Simulation summary

- Ge-doped NiSi(010)/Si(001) interface (Ge on Si site), impurity sheet density 0.84×10¹⁴ cm⁻²: r2SCAN (remark: an idealized interface; this method failed its lab check) segregation energy from bulk Si -0.02 eV, interfacial segregation energy relative to bulk NiSi -0.46 eV, change in n-type Schottky barrier height (doped − undoped) -0.01 eV
- Ru substituting for Ni at the NiSi(010)/Si(001) interface, impurity sheet density 1.69×10¹⁴ cm⁻²: HSE06 (remark: an idealized interface; the same calculation in r2SCAN failed its lab check) interfacial segregation energy relative to bulk NiSi -0.34 eV, change in n-type Schottky barrier height (doped − undoped) 0.12 eV
- Sn in place of Al or Ga at the interface of AlAs on GaAs(001), 1.56×10¹⁴ per cm²: HSE06 interfacial segregation energy relative to bulk GaAs -0.05 eV, interfacial segregation energy relative to bulk AlAs 0.03 eV, energy of partitioning from GaAs into AlAs -0.08 eV
- Al- or Ga-site B at the AlAs-on-GaAs(001) interface, impurity sheet density 1.56×10¹⁴ cm⁻²: r2SCAN interfacial segregation energy relative to bulk GaAs 0.00 eV, interfacial segregation energy relative to bulk AlAs -0.18 eV, energy of partitioning from GaAs into AlAs 0.18 eV, shift in band alignment of AlAs with respect to GaAs -0.01 eV
- hydrogen in an interstitial site at the Si(001)/SiO<sub>2</sub> interface, abrupt-interface model, impurity sheet density 1.69×10¹⁴ cm⁻²: HSE06 (remark: another sort of site lies lower; a nearly equal site gives another shift; an idealized interface; this method failed its lab check) segregation energy from bulk Si -0.15 eV, dopant-induced potential step at the SiO<sub>2</sub>/Si interface (positive when SiO<sub>2</sub> bands rise relative to Si) -0.12 eV
- Al- or Ga-site B at the Al<sub>0.5</sub>Ga<sub>0.5</sub>As-on-GaAs(001) interface, impurity sheet density 1.56×10¹⁴ cm⁻²: HSE06 interfacial segregation energy relative to bulk GaAs 0.00 eV, interfacial segregation energy relative to bulk Al<sub>0.5</sub>Ga<sub>0.5</sub>As -0.04 eV, energy of partitioning from GaAs into Al<sub>0.5</sub>Ga<sub>0.5</sub>As 0.04 eV, shift in band alignment of Al<sub>0.5</sub>Ga<sub>0.5</sub>As with respect to GaAs 0.00 eV
- Pt substituting for Ti at the interface between Ti<sub>3</sub>SiC<sub>2</sub>(0001) and 4H-SiC(0001), impurity sheet density 3.05×10¹⁴ cm⁻²: HSE06 (remark: an idealized interface; the same calculation in r2SCAN failed its lab check on Si and Ge) interfacial segregation energy relative to bulk Ti<sub>3</sub>SiC<sub>2</sub> 0.29 eV, change in n-type Schottky barrier height (doped − undoped) -0.49 eV
- Al(001)/Si(001) interface with Sb on the Si site, impurity sheet density 1.69×10¹⁴ cm⁻²: HSE06 (remark: the contact is strongly strained; the reference site may not be converged; a lone dopant may differ; an idealized interface; the same calculation in r2SCAN failed its lab check) segregation energy from bulk Si -1.37 eV
- Y substituting for Ti at the TiSi(111)/Si(001) interface, impurity sheet density 0.56×10¹⁴ cm⁻²: r2SCAN (remark: an idealized interface; this method failed its lab check) interfacial segregation energy relative to bulk TiSi -1.47 eV, change in n-type Schottky barrier height (doped − undoped) 0.01 eV
- As replacing Si at the interface between C49-TiSi<sub>2</sub>(021) and Si(110), impurity sheet density 1.19×10¹⁴ cm⁻²: HSE06 (remark: the contact is strongly strained; the reference site may not be converged; an idealized interface; the same calculation in r2SCAN failed its lab check) segregation energy from bulk Si -1.21 eV, difference in dopant formation energy, interface minus bulk C49-TiSi<sub>2</sub> -0.94 eV, energy of the impurity in bulk C49-TiSi<sub>2</sub> with respect to bulk silicon -0.27 eV
- Pd(001) contact on GaAs(001) with As replaced by Sb at the interface, impurity sheet density 0.78×10¹⁴ cm⁻²: r2SCAN (remark: an idealized interface; this method failed its lab check on Si and Ge) interfacial segregation energy relative to bulk GaAs -0.18 eV, change in n-type Schottky barrier height (doped − undoped) 0.01 eV
- In in place of Si at the interface of SiO2 on Si(001), model with a dimer, 0.42×10¹⁴ per cm²: r2SCAN (remark: a nearly equal site gives another shift; an idealized interface; this method failed its lab check) segregation energy from bulk Si -0.21 eV
- Sb in place of Ge or Si at the interface of Ge on Si0.25Ge0.75(001), 0.79×10¹⁴ per cm²: r2SCAN (remark: the alloy is an ordered stand-in) interfacial segregation energy relative to bulk Si<sub>0.25</sub>Ge<sub>0.75</sub> -0.01 eV, segregation energy from bulk Ge 0.02 eV
- In-doped NiSi(212)/Si(001) interface (In on Si site), impurity sheet density 1.69×10¹⁴ cm⁻²: r2SCAN (remark: the contact is strongly strained; an idealized interface; this method failed its lab check) segregation energy from bulk Si -1.31 eV, interfacial segregation energy relative to bulk NiSi -0.90 eV, solute partitioning energy from silicon into NiSi -0.41 eV
- boron impurity on the Si site at a graded Si(001)/SiO<sub>2</sub> interface, impurity sheet density 1.69×10¹⁴ cm⁻²: r2SCAN (remark: a nearly equal site gives another shift; an idealized interface; this method failed its lab check) segregation energy from bulk Si -0.07 eV
- gallium impurity on the Si site at a graded Si(111)/SiO<sub>2</sub> interface, impurity sheet density 1.95×10¹⁴ cm⁻²: r2SCAN (remark: an idealized interface; this method failed its lab check) segregation energy from bulk Si -0.05 eV
- interfacial B_Ge or B_Si defect in the Ge/Si(001) heterostructure, impurity sheet density 1.69×10¹⁴ cm⁻²: HSE06 segregation energy from bulk Si -0.39 eV, segregation energy from bulk Ge 0.13 eV, partition energy ΔE<sub>part</sub> (in Ge relative to in Si) -0.52 eV
- interfacial arsenic impurity on silicon lattice sites, epitaxial NiSi<sub>2</sub>(111) on Si(111), type A, impurity sheet density 1.95×10¹⁴ cm⁻²: HSE06 (remark: an idealized interface; the same calculation in r2SCAN failed its lab check) segregation energy from bulk Si -0.53 eV, interfacial segregation energy relative to bulk NiSi<sub>2</sub> -0.79 eV, solute partitioning energy from silicon into NiSi<sub>2</sub> 0.26 eV, change in n-type Schottky barrier height (doped − undoped) -0.66 eV
- interstitial oxygen segregated at the CoSi<sub>2</sub>(110)/Si(110) interface, impurity sheet density 0.8×10¹⁴ cm⁻²: r2SCAN (remark: the contact is strongly strained; an idealized interface; this method failed its lab check) segregation energy from bulk Si -0.08 eV, interfacial segregation energy relative to bulk CoSi<sub>2</sub> -1.32 eV
- B_Al, B_Ga or B_In at the In<sub>0.5</sub>Al<sub>0.5</sub>As/In<sub>0.5</sub>Ga<sub>0.5</sub>As(001) interface, impurity sheet density 1.44×10¹⁴ cm⁻²: HSE06 interfacial segregation energy relative to bulk In<sub>0.5</sub>Ga<sub>0.5</sub>As 0.00 eV, interfacial segregation energy relative to bulk In<sub>0.5</sub>Al<sub>0.5</sub>As -0.07 eV, energy of partitioning from In<sub>0.5</sub>Ga<sub>0.5</sub>As into In<sub>0.5</sub>Al<sub>0.5</sub>As 0.07 eV, shift in band alignment of In<sub>0.5</sub>Al<sub>0.5</sub>As with respect to In<sub>0.5</sub>Ga<sub>0.5</sub>As 0.00 eV
- Si<sub>0.5</sub>Ge<sub>0.5</sub>/Si(001) interface containing Na interstitials, impurity sheet density 1.69×10¹⁴ cm⁻²: r2SCAN (remark: the alloy is an ordered stand-in) segregation energy from bulk Si -0.22 eV, interfacial segregation energy relative to bulk Si<sub>0.5</sub>Ge<sub>0.5</sub> 0.02 eV, solute partitioning energy from silicon into Si<sub>0.5</sub>Ge<sub>0.5</sub> -0.24 eV
- Sn-doped NiGe(010)/Ge(001) interface (Sn on Ge site), impurity sheet density 1.55×10¹⁴ cm⁻²: r2SCAN (remark: an idealized interface; this method failed its lab check) segregation energy from bulk Ge -0.35 eV, interfacial segregation energy relative to bulk NiGe -0.38 eV, solute partitioning energy from germanium into NiGe 0.03 eV
- La in place of Ti at the interface of C49-TiSi2(131) on Si(111), 1.3×10¹⁴ per cm²: HSE06 (remark: an idealized interface; the same calculation in r2SCAN failed its lab check) difference in dopant formation energy, interface minus bulk C49-TiSi<sub>2</sub> -3.30 eV, change in n-type Schottky barrier height (doped − undoped) -0.14 eV
- CoSi<sub>2</sub>(110) contact to Si(110) with sulfur substituted for silicon at the interface, impurity sheet density 0.8×10¹⁴ cm⁻²: r2SCAN (remark: the contact is strongly strained; an idealized interface; this method failed its lab check) segregation energy from bulk Si -1.39 eV, interfacial segregation energy relative to bulk CoSi<sub>2</sub> -0.71 eV